Q: What does HSE06 give for O vacancy near the amorphous SiO2/amorphous InGaZnO4 interface (model 2) (interface 2, depth 3.0 Å into a-SiO2, 2 silicon neighbors) (remark: one site in one model; one charge is only metastable; a nearby site is lower; a lower state of another sort isn't counted; this method missed its lab check)?
A: The Et − Ev (+2/0), a-InGaZnO4 is 2.78 eV, the trap depth below the conduction band of amorphous InGaZnO4, +2/0 transition is -0.16 eV, the Et − Ev (+2/0), a-SiO2 is 3.67 eV and the trap depth below the conduction band of amorphous SiO2, +2/0 transition is 3.80 eV.